First-principles data

According to ωB97X-D3(BJ), the transition state of the gas-phase silylation Cu(P(CH3)3)(acac) + Si2H6 → Cu(P(CH3)3)(SiH3) + SiH3OC(CH3)(CHC(CH3)(O)) (singlet path; acac: acetylacetonate) has a breaking Cu–O bond length of 2.13 Å, a Mayer bond order (MBO) of the Cu–O bond being broken of 0.35, a r_Si–Si (bond being broken) of 2.81 Å, a Mayer bond order for the silicon–silicon bond being cleaved of 0.36, a distance between the Cu and Si atoms of the bond being made of 2.33 Å and a Cu–Si Mayer bond order (forming bond) of 0.72.
At the ωB97X-D3(BJ) level, the product complex of the gas-phase ligand exchange Cu(dmap)2 + AlH(CH3)2 → CuH(dmap) + Al(dmap)(CH3)2 (doublet; dmap: 1-dimethylamino-2-propoxide) shows an interatomic distance R(Cu-O) for the bond cleaved during the reaction of 1.96 Å, a Mayer bond order of the Cu–O bond broken in the reaction of 0.36, an interatomic distance R(Al-H) for the bond cleaved during the reaction of 4.27 Å, a Mayer bond order of the Al–H bond broken in the reaction of 0.00, a Cu–H distance (bond formed in the reaction) of 1.54 Å and a bond order (Mayer) of the Cu–H bond formed on going from reactants to products of 0.97.